Calculated properties

At the AK13 level, NaPt2Se3 in R-3m (remark: doubtful) shows an ε∞ (isotropic average) of 8.662 and a long-wavelength index of refraction (isotropic average) of 2.943. At the PBEsol level, ordered Mg0.75Zn0.25Se in Cmmm (remark: doubtful) shows an ε∞ (isotropic average) of 8.114 and a long-wavelength index of refraction (isotropic average) of 2.848.